Computed values

## lead ferrotantalate [P4/mmm, #123]
DFT (r2SCAN) results
remark: not the ground state
density: 9.639 g/cm³
mean distance to the nearest neighbour: 2.121 Å
lattice constant a: 3.987 Å
lattice constant c: 8.098 Å
mean distance from the Pb site to its 12 nearest neighbours: 2.844 Å

## Zn₄BeSe₄Te [R3m, #160]
DFT (r2SCAN) results
density: 5.222 g/cm³
mean distance to the nearest neighbour: 2.406 Å
lattice constant a: 4.007 Å
lattice constant c: 48.99 Å
mean distance from the Be site to its 4 nearest neighbours: 2.398 Å

## ZnPb₂O₃ [P3̄m1, #164]
DFT-PBEsol results
density: 10.04 g/cm³
mean distance to the nearest neighbour: 2.394 Å
lattice constant a: 3.417 Å
lattice constant c: 8.635 Å
mean distance from the Pb site to its 6 nearest neighbours: 2.556 Å

## MnCd₃S₃Se [P4/mmm, #123]
DFT (r2SCAN) results
remark: not the ground state
density: 5.747 g/cm³
mean distance to the nearest neighbour: 2.731 Å
lattice constant a: 5.478 Å
lattice constant c: 5.463 Å
mean distance from the Mn site to its 6 nearest neighbours: 2.736 Å

## Pb₉Sn₂Si₅ [R3m, #160]
DFT (r2SCAN) results
density: 8.154 g/cm³
mean distance to the nearest neighbour: 2.862 Å
lattice constant a: 3.510 Å
lattice constant c: 128.4 Å
mean distance from the Pb site to its 4 nearest neighbours: 3.246 Å

## Ba2CoAuN2 [Pmmm]
DFT-PBEsol results
density: 7.924 g/cm³
mean distance to the nearest neighbour: 2.186 Å
lattice constant a: 3.549 Å
lattice constant b: 4.038 Å
lattice constant c: 8.167 Å
mean distance from the Au site to its 2 nearest neighbours: 2.019 Å

## Sn2C7Si [Cm]
DFT (r2SCAN) results
density: 5.612 g/cm³
mean distance to the nearest neighbour: 1.716 Å
lattice constant a: 16.42 Å
lattice constant b: 3.090 Å
lattice constant c: 4.213 Å
β of the conventional cell: 104.5 °

## C4H7I2NO2 [Cc]
DFT-PBEsol results
density: 2.420 g/cm³
mean distance to the nearest neighbour: 1.337 Å
lattice constant a: 14.68 Å
lattice constant b: 6.074 Å
lattice constant c: 12.48 Å
β of the conventional cell: 118.9 °

## CoPd₄Mg₅ [P4/mmm, #123]
DFT (r2SCAN) results
density: 6.637 g/cm³
mean distance to the nearest neighbour: 2.689 Å
lattice constant a: 3.143 Å
lattice constant c: 15.36 Å
mean distance from the Co site to its 8 nearest neighbours: 2.630 Å

## PtNi₂Cd₆ [P3̄m1, #164]
DFT-PBEsol results
density: 10.72 g/cm³
mean distance to the nearest neighbour: 2.732 Å
lattice constant a: 4.549 Å
lattice constant c: 8.529 Å
mean distance from the Ni site to its 14 nearest neighbours: 2.981 Å

## Au₃CoZr₂ [P4mm, #99]
DFT (r2SCAN) results
density: 12.96 g/cm³
mean distance to the nearest neighbour: 2.782 Å
lattice constant a: 3.513 Å
lattice constant c: 8.643 Å
mean distance from the Co site to its 10 nearest neighbours: 2.826 Å

## SnAuSc [Pnma, #62]
DFT (r2SCAN) results
density: 9.456 g/cm³
mean distance to the nearest neighbour: 2.805 Å
lattice constant a: 6.937 Å
lattice constant b: 4.517 Å
lattice constant c: 8.083 Å
shortest distance from Au to another atom: 2.688 Å